Compound & Space group & Theory & GeTe–GeSe mixing energy (R3m endmembers as reference) [meV/atom] \\
\hline
Ge$_2$SeTe & Pm, No. 6 & optB88-vdW & 19.27 \\